r2SCAN+rVV10 gives C21H15F2NO (P2_1, no. 4) an electron effective mass along [010] of 8.4 m0 and an electron effective mass along [100] of 19 m0.

r2SCAN gives the nickel silver oxide Ni3AgO (Pm-3m, no. 221) a net magnetic moment μ of 0.0 μB per atom.

r2SCAN gives the calcium titanium rhodium arsenide Ca2TiRh4As3 (P-4m2, no. 115) an elastic stiffness C11 of 184 GPa, an elastic stiffness C12 of 104 GPa, an elastic stiffness C13 of 106 GPa, an elastic stiffness C33 of 215 GPa, an elastic stiffness C44 of 40.9 GPa and an elastic stiffness C66 of 73.2 GPa.

r2SCAN+rVV10 gives C15H19ClO3 (P-1, no. 2) a conduction-band effective mass of 12.00 m0.

r2SCAN+U gives the lithium lead plutonium chloride Li2PbPuCl8 (P-1, no. 2) a 6s-projected electron count per Pb site in the occupied bands of 2.0, a centroid of the occupied Pb 6s PDOS (E_VBM = 0) of -5.85 eV, a 6p-projected electron count per Pb site in the occupied bands of 1.2, a 6d-projected electron count per Pu site in the occupied bands of 2.2, a 5f-projected electron count per Pu site in the occupied bands of 4.8 and a centroid of the occupied Pu 5f PDOS (E_VBM = 0) of -2.07 eV.

r2SCAN+U gives MoO(SO4) (P-1, no. 2) a sulfur electric field gradient (Vzz) of -1.43 ×10²¹ V/m², a η of the EFG at S of 0.83, a S quadrupolar coupling magnitude of 2.41 MHz and a highest S NQR frequency of 1.34 MHz.

r2SCAN gives the Ta-Rh-Pt compound TaRhPt2 (P4/mmm, no. 123) a Ta 5d contribution to N(EF) in states per eV per Ta atom of 0.27, a Rh 4d contribution to N(EF) in states per eV per Rh atom of 0.20 and a Pt 5d contribution to N(EF) in states per eV per Pt atom of 0.099.

r2SCAN predicts that the La-Ni-Al compound LaNi2Al (R-3m, no. 166) has a ρλ along the worst axis of 17.1 ×10⁻¹⁶ Ω m².